[GGA-PBE] ScAlSb2 [R3m]: lattice parameter along the a axis = 4.469 Å, length of lattice vector c = 23.03 Å
[LDA] hexagonal Gd2O3 [P-3m1]: lattice parameter along the a axis = 3.679 Å, length of lattice vector c = 5.751 Å, D_calc = 8.929 g/cm3, avg. NN distance r_NN = 2.281 Å, minimum distance between any two atoms = 2.213 Å [experiment: Gd2O3 (Ia-3): density = 7.61 g/cm³]
[rVV10] GeGa2Sb2Te7 [P3m1]: lattice parameter along the a axis = 4.266 Å, length of lattice vector c = 23.42 Å
[GGA-PBE] K2NaCl3 [P-3m1], biaxially strained by -1.2% in the (0001) plane ({111} in cubic notation): lattice parameter along the a axis = 4.277 Å, length of lattice vector c = 10.85 Å